Calculated properties

crystal	space group	system	theory	remark	calculated largest spacing between adjacent energy levels near the Fermi level [eV]	calculated HOMO-LUMO gap [eV]
K-Li-Ac-Bi compound KLi2AcBi2	#164	-	r2SCAN+D3(BJ)+SOC	-	0.382	0.382
Pb4Se5Sn2Te	#156	neutral Se(Sn) center (site 2 of 2), 36-atom supercell	HSE06	doubtful	0.440	0.440